## O$_{8}$Sn$_{7}$Zn (Cm, No. 8)
PBE+D3(BJ) results
remark: doubtful
hole conductivity effective mass (directional harmonic mean): 2.117 mₑ